DFT results

Cr2VBO6(001) slab [No. 33] | r2SCAN meta-GGA | surface energy: 1.62 J/m2
Ba2CaH6 [Fm-3m] | r2SCAN meta-GGA | calculated least direct gap: 2.81 eV